Compound & System & Theory & Remark & Result \\
\hline
a-HfO$_2$ slab with 6.7 surface OH per nm² & reaction O-H* + Hf(NMe2)4 → O-Hf(NMe2)3* + HNMe2 (Hf(NMe2)4 = tetrakis(dimethylamido)hafnium) at a full inhibitor layer of butanoic acid (bound by nPrCOOH + OH* → C4H7O2* + H2O; 5.0 per nm²), less one molecule per cell,, 1.19 nm² periodic slab model & optB88-vdW//r2SCAN+rVV10 & not checked against measurements; a surface atom is drawn up, over an unknown barrier; an unconfirmed saddle; one patch of a glass that a learned potential made; the top may be a constrained point on the way into the layer & transition-state energy (relative to the separated reactants) 0.15 eV; activation barrier (from the adsorbed state) 1.29 eV; shift of the transition-state energy by the inhibitor (inhibited less uninhibited surface, each at its best site) 2.17 eV \\
SiO$_2$ (amorphous, dried, strained exposed Si, 1.4 free OH/nm²) & reaction [C4H9S]* + Ru(tmm)(CO)3 → [C4H9S]Ru(tmm)(CO)2* + CO (Ru(tmm)(CO)3 = tricarbonyl(trimethylenemethane)ruthenium) at a full inhibitor layer of butanethiol (bound by BuSH → C4H9S* + H*; 0.7 per nm²), 1.45 nm² periodic slab model & ωB97M-V//r2SCAN+rVV10 & not checked against measurements; an unconfirmed saddle; one patch of a glass that a learned potential made; the slab has a lower form & transition-state energy (relative to the separated reactants) 1.00 eV \\
bare Cu(111) slab & reaction Ru(dmpd)2 → C14H21Ru* + H* (by C-H scission; Ru(dmpd)2 = bis(2,4-dimethylpentadienyl)ruthenium) at a full inhibitor layer of butanethiol (bound by BuSH → C4H9S* + ½ H2; 6.1 per nm²), less one molecule per cell,, 1.48 nm² periodic slab model & rev-vdW-DF2//r2SCAN+rVV10 & not checked against measurements; a higher saddle may lie on the way; a surface atom is drawn up, over an unknown barrier; an unconfirmed saddle & transition-state energy (relative to the separated reactants) 3.29 eV; activation barrier (from the adsorbed state) 3.81 eV; shift of the transition-state energy by the inhibitor (inhibited less uninhibited surface, each at its best site) 2.86 eV \\
TiN (100), bare & reaction MoCl5 → MoCl4* + Cl* at a full inhibitor layer of pentanenitrile (bound by BuCN → C5H8N* + ½ H2; 2.8 per nm²), less one molecule per cell,, 1.78 nm² periodic slab model & r2SCAN+rVV10 & not checked against measurements; an unconfirmed saddle; its electronic state is in doubt & transition-state energy (relative to the separated reactants) -5.17 eV; activation barrier (from the adsorbed state) 0.45 eV; shift of the transition-state energy by the inhibitor (inhibited less uninhibited surface, each at its best site) 0.46 eV \\
bare C54-TiSi2(001) & reaction C4H10O3P* + H2O → BuPO3H2 + OH* at a full inhibitor layer of butylphosphonic acid (bound by BuPO3H2 → PC4H10O3* + H*; 3.8 per nm²), 1.57 nm² cell & RPBE//r2SCAN+rVV10 & r2SCAN+rVV10 missed its lab check on layers' densities and losses; the saddle may be that of another motion; the slab has a lower form & transition-state energy (relative to the separated reactants) 0.85 eV \\
bare Rh(111) slab & reaction Hf(NMe2)4 → Hf(NMe2)3* + NMe2* (Hf(NMe2)4 = tetrakis(dimethylamido)hafnium) at a full inhibitor layer of butanethiol (bound by BuSH → C4H9S* + ½ H2; 7.0 per nm²), 0.99 nm² periodic slab model & optB88-vdW//r2SCAN+rVV10 & not checked against measurements; a structure isn't fully relaxed; a surface atom is drawn up, over an unknown barrier; its electronic state is in doubt; r2SCAN+rVV10's magnetism here may be an artefact; the top may be a constrained point on the way into the layer & transition-state energy (relative to the separated reactants) 4.34 eV; shift of the transition-state energy by the inhibitor (inhibited less uninhibited surface, each at its best site) 6.89 eV \\
bare Mo(110) slab & reaction Ru(acac)2(CO)2 → Ru(acac)(CO)2* + acac* (Ru(acac)2(CO)2 = bis(acetylacetonato)dicarbonylruthenium), 1.54 nm² periodic slab model & optB88-vdW//r2SCAN+rVV10 & r2SCAN+rVV10 missed its lab check on barriers; a higher saddle may lie on the way; a lower path may exist; a structure isn't fully relaxed; an unconfirmed saddle; the saddle may be that of another motion & transition-state energy (relative to the separated reactants) -4.62 eV; largest barrier from a minimum on the path itself 0.51 eV \\
bare W(110) slab & reaction Si(OH)(OtBu)3 → Si(OtBu)3* + OH* (Si(OH)(OtBu)3 = tris(tert-butoxy)(hydroxy)silane) at a full inhibitor layer of (dimethylamino)trimethylsilane (bound by SiMe3(NMe2) → SiC5H14N* + ½ H2; 2.0 per nm²), 1.48 nm² periodic slab model & rev-vdW-DF2//r2SCAN+rVV10 & not checked against measurements; an unconfirmed saddle; its electronic state is in doubt & transition-state energy (relative to the separated reactants) 2.50 eV; activation barrier (from the adsorbed state) 3.28 eV; shift of the transition-state energy by the inhibitor (inhibited less uninhibited surface, each at its best site) 4.01 eV \\
rutile SnO$_2$(110) terminated by 4.7 terminal and 4.7 bridging OH groups per nm² & reaction O-[C3H9Si]* + MoCl5 → O-MoCl4* + [C3H9Si]Cl at a full inhibitor layer of (dimethylamino)trimethylsilane (bound by SiMe3(NMe2) + H* → SiC3H9* + C2H7N; 2.3 per nm²), less one molecule per cell,, 1.29 nm² periodic slab model & rev-vdW-DF2//r2SCAN+rVV10 & not checked against measurements; a higher saddle may lie on the way; an unconfirmed saddle; sensitive to the slab's thickness & transition-state energy (relative to the separated reactants) 2.52 eV; activation barrier (from the adsorbed state) 3.65 eV \\
bare Co(0001) slab & reaction HfCp2Cl2 → Hf(C5H5)2Cl* + Cl* (HfCp2Cl2 = dichlorobis(cyclopentadienyl)hafnium), 0.84 nm² periodic slab model & optB88-vdW//r2SCAN+rVV10 & r2SCAN+rVV10 missed its lab check on barriers; a higher saddle may lie on the way; crowded by its periodic images & transition-state energy (relative to the separated reactants) -1.47 eV \\
bare Ru(0001) slab & reaction [C4H6O2]H* + RuO4 → [C4H6O2]ORuO2(OH)* at a full inhibitor layer of butanoic acid (bound by nPrCOOH → C4H7O2* + ½ H2; 6.3 per nm²), 1.57 nm² periodic slab model & optB88-vdW//r2SCAN+rVV10 & not checked against measurements; an unconfirmed saddle & transition-state energy (relative to the separated reactants) 0.54 eV \\
wurtzite CoO(0001) with 5.7 bridging OH per nm² (a model of cobalt's native oxide) & reaction O-H* + HfCl4 → O-HfCl3* + HCl at a full inhibitor layer of (dimethylamino)trimethylsilane (bound by SiMe3(NMe2) + H* → SiC3H9* + C2H7N; 2.8 per nm²), less one molecule per cell,, 1.40 nm² cell & r2SCAN+rVV10 & not checked against measurements; from a constrained structure, not a true saddle; the products lie above the transition state & transition-state energy (relative to the separated reactants) -2.39 eV; shift of the transition-state energy by the inhibitor (inhibited less uninhibited surface, each at its best site) 0.13 eV \\